| crystal | symmetry | system | method | remark | result |
|---|---|---|---|---|---|
| (100)-oriented Co3Si surface | I4/mmm | d_slab = 3.5 Å | PBEsol | - | surface energy per unit area 2.76 J/m² |
| (11-20)-oriented PdBaP surface | P-6m2 | d_slab = 10.4 Å | PBEsol | - | surface energy per unit area 0.94 J/m² |
| NpSbSe | P4/nmm | neutral Sb monovacancy, cell size N_atoms = 24 | HISS | - | net spin magnetisation per cell 30.09 μB; largest atomic spin magnetic moment 3.705 μB |
| Bi2Al4O9 | Pbam | Ru substituting for Bi, 1 in 4 | PBEsol+DMFT | - | largest local d moment surviving at long times in the paramagnet 0.953 μB; maximum equal-time d-shell moment 1.361 μB |
| Zn6Cd8SeS13 | C2 | - | optB88-vdW | - | calculated maximum bandgap in the neighbourhood of the Fermi energy 1.143 eV; calculated HOMO-LUMO gap 1.143 eV |
| Sc4SbTeS3 | Cm | - | LDA | - | electronic density of states near the Fermi level (within about 0.4 eV) 0.339 states/eV per atom |
| TaWCo4 | P63mc | - | PBEsol | - | bulk modulus K 297 GPa |
| BiCuRb2Cs3Sb | R3m | - | PBE0 | doubtful: it includes the strain energy of another functional's geometry | energy of mixing ΔE_mix (reference states: Cs3Rb2CuSb2 and Cs3Rb2CuBi2, both in space group R-3m) 0.510 meV atom⁻¹ |
| Al9CaSr2 | R-3m | Ba dopant on a Sr site, 1-in-8 replacement | r2SCAN+SOC | - | substitution energy E_sub 0.27 eV |
| PdTi5 | Cmmm | - | r²SCAN | - | lattice constant a 4.411 Å; cell length b 13.83 Å; unit-cell parameter c 3.239 Å; theoretical density 5.813 g/cm3; average distance from each atom to its closest neighbor 2.731 Å; shortest nearest-neighbor distance 2.716 Å |
| Cd3ZnSe4 | Amm2 | - | B1WC | - | median of the optical transition energies 5.767 eV |
| Li3NaH4Se4 | P2 | - | PET-OMAD-S (machine-learned potential) | - | arithmetic mean of the Voigt and Reuss shear moduli 4.56 GPa; Young's modulus E in the Hill approximation 12.52 GPa; maximum zone-centre phonon frequency ω_max of the modelled cell 2248 cm^-1; Poisson's ratio (Hill) 0.372; polycrystalline longitudinal sound velocity 2.905 km s⁻¹; aggregate shear-wave velocity VS 1.313 km s⁻¹ |
| MnLa2BaS5 | I4/mcm | Lu dopant on a La site, 1-in-8 replacement | PBEsol+DMFT | not the ground state | largest local d moment surviving at long times in the paramagnet 4.570 μB; maximum equal-time d-shell moment 4.618 μB |
| Mn3RhTe8 | R-3m | 2D form, 1 layer thick | LDA | - | electronic density of states near the Fermi level (within about 0.2 eV) 0.447 states/eV per atom; largest atomic spin magnetic moment 2.789 μB |
| Zn3BeTe4 | P3m1 | Ag dopant on a Be site, 1-in-4 replacement | r²SCAN | - | calculated maximum bandgap in the neighbourhood of the Fermi energy 1.859 eV; calculated HOMO-LUMO gap 0.000 eV |
| Al4GaN5 | I-4 | - | PET-MAD-S 1.6+D3(BJ) (machine-learned potential) | - | arithmetic mean of the Voigt and Reuss shear moduli 128.7 GPa; Young's modulus E in the Hill approximation 317.2 GPa; elastic constant C11 335.6 GPa; elastic constant C12 107.8 GPa; elastic constant C13 148.9 GPa; elastic constant C33 296.0 GPa |
| Rh2NiS4 | I41/amd | P dopant on a S site, 1-in-16 replacement | HSE06 | - | electronic density of states near the Fermi level (within about 0.4 eV) 0.401 states/eV per atom |
| In5NP4 | R3m | (11-20) surface, 8.1 Å film | PET-MAD-S 1.6+D3(BJ) (machine-learned potential) | - | surface energy per unit area 0.74 J/m² |
| In5Ag8Ni | Pm | neutral In monovacancy (site 5 of 5), supercell size: 28 atoms, reference: pure elements | HSE06 | doubtful: it includes the strain energy of another functional's geometry | formation energy 0.69 eV |
| Al7Co2Mn6Ge | Amm2 | dopants close together | r2SCAN+rVV10 | - | electronic density of states near the Fermi level (within about 0.4 eV) 0.473 states/eV per atom; DOS spin polarization near EF -20.49 %; net spin magnetisation per cell 31.93 μB; largest atomic spin magnetic moment 2.952 μB |
| V4MnAl | P4/mmm | Ti substituting for V (next to 4 Al, 1 Mn and 9 V), 1 in 16 | vdW-DF-cx | - | electronic density of states near the Fermi level (within about 0.4 eV) 1.067 states/eV per atom |
| Si5C3 | I-42m | - | DD-RSH-CAM | - | calculated maximum bandgap in the neighbourhood of the Fermi energy 0.851 eV; calculated HOMO-LUMO gap 0.851 eV |
| TaZr5Ge4 | P4/m | In dopant on a Ge site, 1-in-12 replacement | optB88-vdW | doubtful: it includes the strain energy of another functional's geometry | substitution energy E_sub 1.69 eV |
| ZnBeTe2 | - | (010)-oriented film, thickness ≈ 8 Å, indexed as {11-20} in the underlying hexagonal cell | mBEEF | - | calculated band-gap energy 2.69 eV |